Task: estimate the HSE result for the point defect V$_\text{S}^{×}$ in CaSO$_{4}$ in #180 (36-atom cell).
Answer: computed widest gap near the Fermi level 3.023 eV, computed gap between filled and empty levels 2.234 eV, net spin moment of the cell 2 μB and largest spin moment on one atom 0.845 μB

Q: What does HSEsol give for the point defect V$_\text{In}^{×}$ in ScInAl$_{2}$O$_{6}$ in #146 (40-atom cell)?
A: The computed widest gap near the Fermi level is 3.307 eV, the computed gap between filled and empty levels is 0.836 eV, the net spin moment of the cell is 3 μB and the largest spin moment on one atom is 0.647 μB.

Q: What does HSE give for the point defect V$_\text{O}^{×}$ (next to 2 Sc and 1 Ta) in wolframite-type ScTaO$_{4}$ in #13 (24-atom cell)?
A: The computed widest gap near the Fermi level is 3.481 eV and the computed gap between filled and empty levels is 1.932 eV.

Task: estimate the HSE06@PBE result for Ga$_{4}$Se$_{3}$S in #156.
Answer: computed widest gap near the Fermi level 1.677 eV and computed gap between filled and empty levels 1.677 eV

Task: estimate the PBE+D3 result for the point defect V$_\text{As}^{×}$ (site 4 of 4) in GaAl$_{2}$BAs$_{4}$ in #6 (32-atom cell).
Answer: computed widest gap near the Fermi level 0.380 eV and computed gap between filled and empty levels 0.000 eV

Q: What does GGA-PBE give for B substituting for Ge in β-Ge3N4 in P63/m (1 in 12)?
A: The computed widest gap near the Fermi level is 1.990 eV and the computed gap between filled and empty levels is 0.000 eV.

Task: estimate the PBE+D3(BJ) result for the point defect Si$_\text{Ga}$ (site 2 of 2) in InGa$_{2}$Al$_{3}$P$_{6}$ in #6 (1 in 4).
Answer: computed widest gap near the Fermi level 1.168 eV and computed gap between filled and empty levels 0.000 eV

Task: estimate the r²SCAN0 result for Sb substituting for Si (site 5 of 5) in GeSi5N8 in Pm (20% Sb) (remark: doubtful).
Answer: computed widest gap near the Fermi level 1.550 eV